DFT results

Within scalar-relativistic PBE0, an isolated neutral Zn–Hg atom pair (lowest state found, E(AB) − E(A) − E(B)) (remark: not checked against measurements) is found to have an interatomic potential at 1.4 Å of 34.94 eV, an interatomic potential at 1.5 Å of 22.87 eV, an interatomic potential at 1.6 Å of 15.04 eV, an interatomic potential at 1.8 Å of 6.558 eV, an interatomic potential at 2 Å of 2.874 eV and an interatomic potential at 2.2 Å of 1.250 eV.
Within DD-PBE0 on HSE06 geometries, Al on Si's site next to interstitial Ni in diamond cubic Si (Fd-3m) (charge 0, spin 1/2, about Cs symmetry, nucleus: Si with 1 Ni at 2.31 Å, 3 Si at 2.34 to 2.37 Å and 1 Al at 2.56 Å, 2.31 Å from the atom with the most spin, mean of 2 alike) (remark: the isotropic part lacks core polarization) is found to have a ²⁹Si a_iso of -5.37 MHz and a b(²⁹Si) (A∥ = a + 2b) of -11.5 MHz.
The reaction MoO2Br* + H2 → MoHOBr(OH)* on a-SiO₂ (4.1 OH/nm²) bearing O-MoO₂Br* from O-H* + MoO₂Br₂ → O-MoO₂Br* + HBr (1.45 nm² supercell, gas pressure 10 Pa) was studied in transition-state theory on HSE06-D3(BJ)//r²SCAN+rVV10 (remark: not checked against measurements; a lower path may exist; one patch of a glass that a learned potential made; the product can fall back, so it assumes a further step that takes 1 s; the slab has a lower form; with estimated vibrations), where its log10 of the site-normalized net reaction rate in s⁻¹ at 150 °C, with competing channels neglected equals -13.6, its log10 of the site-normalized net reaction rate in s⁻¹ at 250 °C, with competing channels neglected equals -11.1, its log10 of the site-normalized net reaction rate in s⁻¹ at 350 °C, with competing channels neglected equals -11.0 and its log10 of the site-normalized net reaction rate in s⁻¹ at 450 °C, with competing channels neglected equals -11.1.
A free-standing (110) slab, 1.05 nm thick, of RhAl (rhodium aluminide) (Pm3̄m, no. 221) (5 layers of atoms, upper face decorated with ordered fluorine adatoms at an areal density of 8 nm⁻²) was studied in RPBE on rescaled r²SCAN geometries, where its Fermi-level DOS normalized per conductor atom equals 0.377 states/(eV atom).
An O atom (bonded to 2 In and 1 Zn; 3.09 Å from the defect) at an O vacancy (charge +2; the missing O was bonded to 2 In and 1 Zn; nearest metals Zn at 2.1 Å, In at 2.2 Å, In at 2.3 Å, In at 3.3 Å and Zn at 3.5 Å) in amorphous In-Ga-Zn oxide (In:Ga:Zn = 2:1:3) was studied in DFT-r2SCAN (remark: not checked against measurements; a learned potential made the glass; without the cell's charged background, about 0.2 eV higher per unit of positive charge; with the core hole its sign may differ), where its initial-state O 1s core-level shift (CLS) from the mean O binding energy in the defect-free film equals -0.87 eV and its O 1s BE shift (initial state only, same atom, defective minus pristine) equals 0.29 eV.
Within PBEsol + Boltzmann transport with a constant mean free path, Hf₃As₂ (Pnma, no. 62) (r2SCAN-relaxed structure, b < c < a) (remark: not checked against measurements) is found to have an orbital contribution to the transverse MR ratio (3-axis avg., B·λ = 100 T·nm) of 2.9 %, an orbital contribution to the transverse MR ratio (3-axis avg., B·λ = 1000 T·nm) of 54 %, an orbital Δρ/ρ (B ∥ I, three-axis average, Bℓ = 100 T nm) of 1.2 % and an orbital Δρ/ρ (B ∥ I, three-axis average, Bℓ = 1000 T nm) of 18 %.
An O atom (neighbours Ga at 1.80 Å (which has 4 O), Ga at 1.84 Å (4 O), Zn at 2.07 Å (4 O)) in amorphous In-Ga-Zn oxide (In:Ga:Zn = 1:1:2) (defect-free, quenched sample 2, 1 eV broadening, energy scale calibrated to ZnO's measured peak) was studied in r²SCAN with a full core hole (remark: such values missed their lab check; a learned potential made the glass), where its rising-edge energy at 0.25 Mb in the O K-edge absorption spectrum equals 532.55 eV, its O K-edge XAS intensity-weighted average energy (IWAE, 528–548 eV) equals 538.59 eV, its O K-edge NEXAFS peak position (1st of 3) equals 534.5 eV, its energy position of oxygen K-edge XANES peak 2 of 3 equals 536.4 eV and its E_peak (O K-edge absorption, peak 3 of 3) equals 539.4 eV.
aqueous-phase silicon–oxygen bond scission by HF₂⁻ in silicon oxynitride modeled as the Si(NH₂)(OH)₂-OSiH₃ cluster (3 additional explicit water molecules, 1 M etchant, associative mechanism) was studied in DLPNO-CCSD(T)/CBS//B3LYP-D4 plus ωB97M-V/SMD solvation (remark: this method missed its lab check), where its Gibbs free energy change from the separated reactants to the product complex at 25 °C equals -18.1 kJ/mol.
Within ωB97M-V//ωB97X-D3(BJ), gaseous CuCl(thf) (name: chloro(tetrahydrofuran)copper) is found to have a Cu 4s AO contribution to the excess-electron MO (fragmented anion) of 74 %, a Cl 3p AO contribution to the excess-electron MO (fragmented anion) of 9 %, a fraction of the fragmented anion's excess-electron orbital lying outside the occupied free-atom shells of 12 % and a spatial extent (rms radius) of the excess-electron orbital in the fragmented anion of 2.2 Å.
Within harmonic transition-state theory on rev-vdW-DF2, CHNH* → HCN* + H* on N/Ti-terminated TiN(100) (remark: this method missed its lab check on barriers) is found to have a log10(k_f/s⁻¹) at 200 °C of -1.6, a log10(k_f/s⁻¹) at 300 °C of 1.0, a log10(k_f/s⁻¹) at 400 °C of 2.9 and a log₁₀(k_−1/s⁻¹), reverse step, per site with θ = 1 for each reacting adsorbate, T = 300 °C of 7.7.
A Zn atom (bonded to 5 O at 1.96 to 2.39 Å) in amorphous In-Zn-O with In:Zn = 1:3 (pristine, quenched model 2) was studied in DFT-r2SCAN (remark: such values missed their lab check; a learned potential made the glass), where its ⁶⁷Zn quadrupolar coupling constant C_Q equals 21.0 MHz and its EFG asymmetry parameter η equals 0.65.
Within transition-state theory on RPBE, a single Cu adatom on fcc Co(100) (remark: the same calculation in r2SCAN+rVV10 missed its lab check on barriers) is found to have a site-to-site jump frequency per path along the easiest direction at 25 °C of 740000 s⁻¹, a site-to-site jump frequency per path along the easiest direction at 100 °C of 1.5e+07 s⁻¹, a site-to-site jump frequency per path along the easiest direction at 250 °C of 4.9e+08 s⁻¹ and a site-to-site jump frequency per path along the easiest direction at 400 °C of 3.4e+09 s⁻¹.
An O atom (neighbours Zn at 1.91 Å (which has 4 O), Zn at 1.97 Å (4 O), Ga at 2.00 Å (5 O), Zn at 2.35 Å (5 O); 2.4 Å from the defect) at interstitial H (charge 0; as H on metal; nearest metals Ga at 1.8 Å, Ga at 2.5 Å, Zn at 2.7 Å, Zn at 3.1 Å and Zn at 3.3 Å) in amorphous InGaZnO_x (In/Ga/Zn molar ratio 1/3/6) was studied in HSE06 on r²SCAN geometries (remark: a learned potential made the glass; this form is never the stable one in HSE06), where its N_s↑ − N_s↓ in the atom's PAW sphere equals 0.003 electrons and its l = 1 projected spin population in the atom's PAW augmentation sphere equals 0.122 electrons.
The reaction O-H* + HfCp2Cl2 → O-Hf(C5H5)2Cl* + HCl (HfCp2Cl2 = dichlorobis(cyclopentadienyl)hafnium) on Cu₂O(100) with bridging OH at an areal density of 5.6/nm², standing in for copper's native oxide (1.43 nm² supercell, gas pressure 10 Pa) was studied in transition-state theory on r²SCAN+rVV10 (remark: this method missed its lab check on sticking probabilities), where its log10 of the site-normalized net reaction rate in s⁻¹ at 150 °C, with competing channels neglected equals 4.1, its log10 of the site-normalized net reaction rate in s⁻¹ at 250 °C, with competing channels neglected equals 4.0, its log10 of the site-normalized net reaction rate in s⁻¹ at 350 °C, with competing channels neglected equals 3.6 and its log10 of the site-normalized net reaction rate in s⁻¹ at 450 °C, with competing channels neglected equals 3.0.
The (110) surface of Ni2Si (Pnma) (outer planes as cut: Ni/Ni/Ni/Ni at depths of 0.0/0.4/0.6/1.0 Å, axes: 5.0 × 3.7 × 7.0 Å) was studied in RPBE//rev-vdW-DF2 (remark: not checked against measurements), where its E_vac − E_F equals 4.41 eV. In experiments on Ni2Si (Pnma), the work function is 4.9 eV.
the gas-phase dissociative ionization e⁻ + ReO2Me → Re(O)Me + O⁺ + 2 e⁻ was studied in ωB97M-V//ωB97X-D3(BJ) (remark: not checked against measurements), where its 0 K thermochemical threshold energy equals 20.48 eV.